Calculations on chromium in an interstitial position in zinc-blende BP [F-43m, no. 216] (uncharged defects, concentration 1×10^20 cm^-3) with r²SCAN + T-matrix and Boltzmann transport (remark: this method missed its lab check) yield a mean phonon-defect scattering rate from the force-constant change alone (1.5 THz) of 0.030 ns⁻¹, a mean phonon-defect scattering rate from the force-constant change alone (2 THz) of 0.099 ns⁻¹, a mean phonon-defect scattering rate from the force-constant change alone (3 THz) of 0.58 ns⁻¹, a mean phonon-defect scattering rate from the force-constant change alone (4 THz) of 2.3 ns⁻¹, a mean phonon-defect scattering rate from the force-constant change alone (6 THz) of 50 ns⁻¹ and a mean phonon-defect scattering rate from the force-constant change alone (8 THz) of 180 ns⁻¹.

Calculations on phosphorus in an interstitial position in GaAs ([defect] = 1×10²⁰ cm⁻³, q = +1, ignoring scattering from mobile carriers) with HSE06 (partly with r²SCAN force constants) + T-matrix and Boltzmann transport (remark: the same calculation in r2SCAN missed its lab check on dopants that give free carriers; the defect's scattering is probably a little low; from a small supercell, whose images affect the defect strongly) yield a mean phonon-defect scattering rate from the force-constant change alone (0.5 THz) of 0.39 ns⁻¹, a mean phonon-defect scattering rate from the force-constant change alone (1 THz) of 16 ns⁻¹, a mean phonon-defect scattering rate from the force-constant change alone (1.5 THz) of 99 ns⁻¹, a mean phonon-defect scattering rate from the force-constant change alone (2 THz) of 74 ns⁻¹, a mean phonon-defect scattering rate from the force-constant change alone (3 THz) of 67 ns⁻¹ and a mean phonon-defect scattering rate from the force-constant change alone (4 THz) of 21 ns⁻¹.

Calculations on antimony substituting for arsenic in AlAs (uncharged defects, concentration 1×10^20 cm^-3) with r²SCAN + T-matrix and Boltzmann transport (remark: this method missed its lab check) yield a mean phonon-defect scattering rate from the force-constant change alone (0.5 THz) of 0.0010 ns⁻¹, a mean phonon-defect scattering rate from the force-constant change alone (1 THz) of 0.020 ns⁻¹, a mean phonon-defect scattering rate from the force-constant change alone (1.5 THz) of 0.15 ns⁻¹, a mean phonon-defect scattering rate from the force-constant change alone (2 THz) of 0.89 ns⁻¹, a mean phonon-defect scattering rate from the force-constant change alone (3 THz) of 15 ns⁻¹ and a mean phonon-defect scattering rate from the force-constant change alone (4 THz) of 11 ns⁻¹.

Calculations on interstitial W in diamond cubic Si [Fd-3m] (neutral, 1e20 defects/cm³) with r²SCAN + T-matrix and Boltzmann transport (remark: this method missed its lab check) yield a mean phonon-defect scattering rate from the force-constant change alone (1 THz) of 0.028 ns⁻¹, a mean phonon-defect scattering rate from the force-constant change alone (1.5 THz) of 0.18 ns⁻¹, a mean phonon-defect scattering rate from the force-constant change alone (2 THz) of 0.78 ns⁻¹, a mean phonon-defect scattering rate from the force-constant change alone (3 THz) of 19 ns⁻¹, a mean phonon-defect scattering rate from the force-constant change alone (4 THz) of 140 ns⁻¹ and a mean phonon-defect scattering rate from the force-constant change alone (6 THz) of 150 ns⁻¹.

With PBEsol (partly with r²SCAN force constants) + T-matrix and Boltzmann transport, we obtain for N on As's site in cubic BAs [F-43m] (neutral, 1e20 defects/cm³) (remark: the same calculation in r2SCAN missed its lab check) a mean phonon-defect scattering rate from the force-constant change alone (1.5 THz) of 0.026 ns⁻¹, a mean phonon-defect scattering rate from the force-constant change alone (2 THz) of 0.086 ns⁻¹, a mean phonon-defect scattering rate from the force-constant change alone (3 THz) of 0.73 ns⁻¹, a mean phonon-defect scattering rate from the force-constant change alone (4 THz) of 4.4 ns⁻¹, a mean phonon-defect scattering rate from the force-constant change alone (6 THz) of 33 ns⁻¹ and a mean phonon-defect scattering rate from the force-constant change alone (8 THz) of 69 ns⁻¹.

Calculations on lithium substituting for carbon in 3C-SiC [F-43m, no. 216] (q = +3, Li relaxed off-site to a vacancy–interstitial-like geometry, no electron–phonon scattering, defect density 1e20 cm⁻³) with HSE06 (partly with r²SCAN force constants) + T-matrix and Boltzmann transport (remark: the same calculation in r2SCAN missed its lab check on dopants that give free carriers; the defect's scattering is probably a little low; from a small supercell, whose images affect the defect strongly) yield a mean phonon-defect scattering rate from the force-constant change alone (2 THz) of 0.48 ns⁻¹, a mean phonon-defect scattering rate from the force-constant change alone (3 THz) of 3.7 ns⁻¹, a mean phonon-defect scattering rate from the force-constant change alone (4 THz) of 27 ns⁻¹, a mean phonon-defect scattering rate from the force-constant change alone (6 THz) of 270 ns⁻¹, a mean phonon-defect scattering rate from the force-constant change alone (8 THz) of 140 ns⁻¹ and a mean phonon-defect scattering rate from the force-constant change alone (12 THz) of 130 ns⁻¹.

Calculations on interstitial H in BN [F-43m] (charge +1, no free-carrier scattering, 1e20 defects/cm³) with PBEsol (partly with r²SCAN force constants) + T-matrix and Boltzmann transport (remark: the same calculation in r2SCAN missed its lab check on dopants that give free carriers; the defect's scattering is probably a little low; from a small supercell, whose images affect the defect strongly; rough, as an atom is too loosely held to be harmonic) yield a mean phonon-defect scattering rate from the force-constant change alone (3 THz) of 0.51 ns⁻¹, a mean phonon-defect scattering rate from the force-constant change alone (4 THz) of 2.2 ns⁻¹, a mean phonon-defect scattering rate from the force-constant change alone (6 THz) of 52 ns⁻¹, a mean phonon-defect scattering rate from the force-constant change alone (8 THz) of 140 ns⁻¹, a mean phonon-defect scattering rate from the force-constant change alone (12 THz) of 39 ns⁻¹ and a mean phonon-defect scattering rate from the force-constant change alone (16 THz) of 42 ns⁻¹.

Calculations on erbium substituting for indium in bixbyite In2O3 (C2 site of the In sublattice, no net charge, 1x10^20 defects per cm^3) with HSE06 (partly with r²SCAN force constants) + T-matrix and Boltzmann transport (remark: the same calculation in r2SCAN missed its lab check) yield a mean phonon-defect scattering rate from the force-constant change alone (0.5 THz) of 0.0022 ns⁻¹, a mean phonon-defect scattering rate from the force-constant change alone (1 THz) of 0.032 ns⁻¹, a mean phonon-defect scattering rate from the force-constant change alone (1.5 THz) of 0.16 ns⁻¹, a mean phonon-defect scattering rate from the force-constant change alone (2 THz) of 0.54 ns⁻¹, a mean phonon-defect scattering rate from the force-constant change alone (3 THz) of 3.6 ns⁻¹ and a mean phonon-defect scattering rate from the force-constant change alone (4 THz) of 4.5 ns⁻¹.

Calculations on Gd on In's site in zinc-blende InP [F-43m] (neutral, 1e20 defects/cm³) with PBEsol (partly with r²SCAN force constants) + T-matrix and Boltzmann transport (remark: the same calculation in r2SCAN missed its lab check) yield a mean phonon-defect scattering rate from the force-constant change alone (0.5 THz) of 0.20 ns⁻¹, a mean phonon-defect scattering rate from the force-constant change alone (1 THz) of 6.4 ns⁻¹, a mean phonon-defect scattering rate from the force-constant change alone (1.5 THz) of 81 ns⁻¹, a mean phonon-defect scattering rate from the force-constant change alone (2 THz) of 38 ns⁻¹ and a mean phonon-defect scattering rate from the force-constant change alone (3 THz) of 1.5 ns⁻¹.

With PBEsol (partly with r²SCAN force constants) + T-matrix and Boltzmann transport, we obtain for interstitial Cr in C [Fd-3m] (neutral, 1e20 defects/cm³) (remark: the same calculation in r2SCAN missed its lab check; from a small supercell, whose images affect the defect strongly; rough, as a distortion around the defect is nearly unstable) a mean phonon-defect scattering rate from the force-constant change alone (4 THz) of 950 ns⁻¹, a mean phonon-defect scattering rate from the force-constant change alone (6 THz) of 100 ns⁻¹, a mean phonon-defect scattering rate from the force-constant change alone (8 THz) of 190 ns⁻¹, a mean phonon-defect scattering rate from the force-constant change alone (12 THz) of 170 ns⁻¹, a mean phonon-defect scattering rate from the force-constant change alone (16 THz) of 210 ns⁻¹ and a mean phonon-defect scattering rate from the force-constant change alone (24 THz) of 210 ns⁻¹.

Calculations on iron substituting for zinc in ZnO (q = +1, S = 5/2, without phonon–carrier scattering, n_def = 1×10²⁰ cm⁻³) with r²SCAN + T-matrix and Boltzmann transport (remark: this method missed its lab check on dopants that give free carriers; the defect's scattering is probably a little low; leaves out scattering by the defect's spin or reorientation; the longest shear waves are probably too slow) yield a mean phonon-defect scattering rate from the force-constant change alone (0.5 THz) of 0.0037 ns⁻¹ and a mean phonon-defect scattering rate from the force-constant change alone (1 THz) of 0.054 ns⁻¹.

With HSE06 (partly with r²SCAN force constants) + T-matrix and Boltzmann transport, we obtain for tin substituting for aluminum in AlSb ([defect] = 1×10²⁰ cm⁻³, q = +1, ignoring scattering from mobile carriers) (remark: the same calculation in r2SCAN missed its lab check on dopants that give free carriers; the defect's scattering is probably a little low) a mean phonon-defect scattering rate from the force-constant change alone (0.5 THz) of 0.0025 ns⁻¹, a mean phonon-defect scattering rate from the force-constant change alone (1 THz) of 0.071 ns⁻¹, a mean phonon-defect scattering rate from the force-constant change alone (1.5 THz) of 0.76 ns⁻¹, a mean phonon-defect scattering rate from the force-constant change alone (2 THz) of 8.4 ns⁻¹ and a mean phonon-defect scattering rate from the force-constant change alone (3 THz) of 5.7 ns⁻¹.

Calculations on hydrogen substituting for antimony in GaSb (q = -2, H relaxed off-site to a vacancy–interstitial-like geometry, no electron–phonon scattering, defect density 1e20 cm⁻³) with PBEsol (partly with r²SCAN force constants) + T-matrix and Boltzmann transport (remark: the same calculation in r2SCAN missed its lab check on dopants that give free carriers; the defect's scattering is probably a little low; from a small supercell, whose images affect the defect strongly; the host's gap nearly or wholly closes in this functional; rough, as an atom is too loosely held to be harmonic) yield a mean phonon-defect scattering rate from the force-constant change alone (0.5 THz) of 120 ns⁻¹, a mean phonon-defect scattering rate from the force-constant change alone (1 THz) of 65 ns⁻¹, a mean phonon-defect scattering rate from the force-constant change alone (1.5 THz) of 100 ns⁻¹, a mean phonon-defect scattering rate from the force-constant change alone (2 THz) of 97 ns⁻¹ and a mean phonon-defect scattering rate from the force-constant change alone (3 THz) of 110 ns⁻¹.

Calculations on rhenium substituting for germanium in zinc-blende Ge0.5Si0.5 (ordered host, 1×10²⁰ defects per cm³ in charge state -1, excluding free-carrier scattering) with r²SCAN + T-matrix and Boltzmann transport (remark: this method missed its lab check on dopants that give free carriers; the real, disordered material conducts heat much less well) yield a mean phonon-defect scattering rate from the force-constant change alone (0.5 THz) of 0.0064 ns⁻¹, a mean phonon-defect scattering rate from the force-constant change alone (1 THz) of 0.096 ns⁻¹, a mean phonon-defect scattering rate from the force-constant change alone (1.5 THz) of 0.47 ns⁻¹, a mean phonon-defect scattering rate from the force-constant change alone (2 THz) of 2.0 ns⁻¹, a mean phonon-defect scattering rate from the force-constant change alone (3 THz) of 29 ns⁻¹ and a mean phonon-defect scattering rate from the force-constant change alone (4 THz) of 15 ns⁻¹.

Calculations on interstitial Mg in α-Al2O3 [R-3c] (charge +2, no free-carrier scattering, 1e20 defects/cm³) with PBEsol (partly with r²SCAN force constants) + T-matrix and Boltzmann transport (remark: the same calculation in r2SCAN missed its lab check on dopants that give free carriers; the defect's scattering is probably a little low) yield a mean phonon-defect scattering rate from the force-constant change alone (2 THz) of 0.75 ns⁻¹, a mean phonon-defect scattering rate from the force-constant change alone (3 THz) of 3.9 ns⁻¹, a mean phonon-defect scattering rate from the force-constant change alone (4 THz) of 13 ns⁻¹, a mean phonon-defect scattering rate from the force-constant change alone (6 THz) of 110 ns⁻¹, a mean phonon-defect scattering rate from the force-constant change alone (8 THz) of 170 ns⁻¹ and a mean phonon-defect scattering rate from the force-constant change alone (12 THz) of 200 ns⁻¹.

With r²SCAN + T-matrix and Boltzmann transport, we obtain for magnesium substituting for gallium in α-Ga2O3 [R-3c, no. 167] ([defect] = 1×10²⁰ cm⁻³, q = -1, ignoring scattering from mobile carriers) (remark: this method missed its lab check on dopants that give free carriers; the defect's scattering is probably a little low) a mean phonon-defect scattering rate from the force-constant change alone (1.5 THz) of 0.043 ns⁻¹, a mean phonon-defect scattering rate from the force-constant change alone (2 THz) of 0.18 ns⁻¹, a mean phonon-defect scattering rate from the force-constant change alone (3 THz) of 1.5 ns⁻¹, a mean phonon-defect scattering rate from the force-constant change alone (4 THz) of 8.9 ns⁻¹, a mean phonon-defect scattering rate from the force-constant change alone (6 THz) of 10 ns⁻¹ and a mean phonon-defect scattering rate from the force-constant change alone (8 THz) of 32 ns⁻¹.

With PBEsol (partly with r²SCAN force constants) + T-matrix and Boltzmann transport, we obtain for phosphorus substituting for nitrogen in InN (uncharged defects, concentration 1×10^20 cm^-3) (remark: the same calculation in r2SCAN missed its lab check; the host's gap nearly or wholly closes in this functional) a mean phonon-defect scattering rate from the force-constant change alone (0.5 THz) of 0.012 ns⁻¹, a mean phonon-defect scattering rate from the force-constant change alone (1 THz) of 0.29 ns⁻¹, a mean phonon-defect scattering rate from the force-constant change alone (1.5 THz) of 3.0 ns⁻¹, a mean phonon-defect scattering rate from the force-constant change alone (2 THz) of 38 ns⁻¹, a mean phonon-defect scattering rate from the force-constant change alone (3 THz) of 44 ns⁻¹ and a mean phonon-defect scattering rate from the force-constant change alone (4 THz) of 32 ns⁻¹.

Calculations on germanium substituting for beryllium in wurtzite BeO [P6_3mc, no. 186] ([defect] = 1×10²⁰ cm⁻³, q = +2, ignoring scattering from mobile carriers) with r²SCAN + T-matrix and Boltzmann transport (remark: this method missed its lab check on dopants that give free carriers; the defect's scattering is probably a little low) yield a mean phonon-defect scattering rate from the force-constant change alone (3 THz) of 0.30 ns⁻¹, a mean phonon-defect scattering rate from the force-constant change alone (4 THz) of 1.1 ns⁻¹, a mean phonon-defect scattering rate from the force-constant change alone (6 THz) of 6.5 ns⁻¹, a mean phonon-defect scattering rate from the force-constant change alone (8 THz) of 29 ns⁻¹, a mean phonon-defect scattering rate from the force-constant change alone (12 THz) of 67 ns⁻¹ and a mean phonon-defect scattering rate from the force-constant change alone (16 THz) of 140 ns⁻¹.

With r²SCAN + T-matrix and Boltzmann transport, we obtain for iron substituting for silicon in beta-Si3N4 (q = -2, S = 4/2, without phonon–carrier scattering, n_def = 1×10²⁰ cm⁻³) (remark: this method missed its lab check on dopants that give free carriers; the defect's scattering is probably a little low; leaves out scattering by the defect's spin or reorientation; this method makes the pure crystal's conductivity far too high) a mean phonon-defect scattering rate from the force-constant change alone (2 THz) of 1.7 ns⁻¹, a mean phonon-defect scattering rate from the force-constant change alone (3 THz) of 25 ns⁻¹, a mean phonon-defect scattering rate from the force-constant change alone (4 THz) of 170 ns⁻¹, a mean phonon-defect scattering rate from the force-constant change alone (6 THz) of 220 ns⁻¹, a mean phonon-defect scattering rate from the force-constant change alone (8 THz) of 180 ns⁻¹ and a mean phonon-defect scattering rate from the force-constant change alone (12 THz) of 140 ns⁻¹.

Calculations on antimony substituting for magnesium in MgO ([defect] = 1×10²⁰ cm⁻³, q = +1, ignoring scattering from mobile carriers) with PBEsol (partly with r²SCAN force constants) + T-matrix and Boltzmann transport (remark: the same calculation in r2SCAN missed its lab check on dopants that give free carriers; the defect's scattering is probably a little low) yield a mean phonon-defect scattering rate from the force-constant change alone (2 THz) of 0.20 ns⁻¹, a mean phonon-defect scattering rate from the force-constant change alone (3 THz) of 1.3 ns⁻¹, a mean phonon-defect scattering rate from the force-constant change alone (4 THz) of 5.7 ns⁻¹, a mean phonon-defect scattering rate from the force-constant change alone (6 THz) of 83 ns⁻¹, a mean phonon-defect scattering rate from the force-constant change alone (8 THz) of 140 ns⁻¹ and a mean phonon-defect scattering rate from the force-constant change alone (12 THz) of 200 ns⁻¹.

Calculations on chlorine substituting for phosphorus in B3 AlP ([defect] = 1×10²⁰ cm⁻³, q = +2, ignoring scattering from mobile carriers) with PBEsol (partly with r²SCAN force constants) + T-matrix and Boltzmann transport (remark: the same calculation in r2SCAN missed its lab check on dopants that give free carriers; the defect's scattering is probably a little low) yield a mean phonon-defect scattering rate from the force-constant change alone (1 THz) of 0.33 ns⁻¹, a mean phonon-defect scattering rate from the force-constant change alone (1.5 THz) of 2.2 ns⁻¹, a mean phonon-defect scattering rate from the force-constant change alone (2 THz) of 12 ns⁻¹, a mean phonon-defect scattering rate from the force-constant change alone (3 THz) of 100 ns⁻¹, a mean phonon-defect scattering rate from the force-constant change alone (4 THz) of 43 ns⁻¹ and a mean phonon-defect scattering rate from the force-constant change alone (6 THz) of 48 ns⁻¹.

Calculations on La on Zn's site in ZnInGaO4 [R3m] (ordered model, charge +1, no free-carrier scattering, 1e20 defects/cm³) with PBEsol (partly with r²SCAN force constants) + T-matrix and Boltzmann transport (remark: the same calculation in r2SCAN missed its lab check on dopants that give free carriers; the defect's scattering is probably a little low; the real, disordered material conducts heat much less well) yield a mean phonon-defect scattering rate from the force-constant change alone (0.5 THz) of 0.22 ns⁻¹, a mean phonon-defect scattering rate from the force-constant change alone (1 THz) of 3.8 ns⁻¹, a mean phonon-defect scattering rate from the force-constant change alone (1.5 THz) of 52 ns⁻¹, a mean phonon-defect scattering rate from the force-constant change alone (2 THz) of 160 ns⁻¹, a mean phonon-defect scattering rate from the force-constant change alone (3 THz) of 80 ns⁻¹ and a mean phonon-defect scattering rate from the force-constant change alone (4 THz) of 40 ns⁻¹.

With HSE06 (partly with r²SCAN force constants) + T-matrix and Boltzmann transport, we obtain for mercury substituting for gallium in GaN ([defect] = 1×10²⁰ cm⁻³, q = -1, ignoring scattering from mobile carriers) (remark: the same calculation in r2SCAN missed its lab check on dopants that give free carriers; the defect's scattering is probably a little low; from a small supercell, whose images affect the defect strongly) a mean phonon-defect scattering rate from the force-constant change alone (1 THz) of 0.050 ns⁻¹, a mean phonon-defect scattering rate from the force-constant change alone (1.5 THz) of 0.28 ns⁻¹, a mean phonon-defect scattering rate from the force-constant change alone (2 THz) of 1.1 ns⁻¹, a mean phonon-defect scattering rate from the force-constant change alone (3 THz) of 32 ns⁻¹, a mean phonon-defect scattering rate from the force-constant change alone (4 THz) of 82 ns⁻¹ and a mean phonon-defect scattering rate from the force-constant change alone (6 THz) of 46 ns⁻¹.

Calculations on bismuth substituting for aluminum in AlN (uncharged defects, concentration 1×10^20 cm^-3) with r²SCAN + T-matrix and Boltzmann transport (remark: this method missed its lab check) yield a mean phonon-defect scattering rate from the force-constant change alone (2 THz) of 1.9 ns⁻¹, a mean phonon-defect scattering rate from the force-constant change alone (3 THz) of 17 ns⁻¹, a mean phonon-defect scattering rate from the force-constant change alone (4 THz) of 190 ns⁻¹, a mean phonon-defect scattering rate from the force-constant change alone (6 THz) of 150 ns⁻¹, a mean phonon-defect scattering rate from the force-constant change alone (8 THz) of 110 ns⁻¹ and a mean phonon-defect scattering rate from the force-constant change alone (12 THz) of 53 ns⁻¹.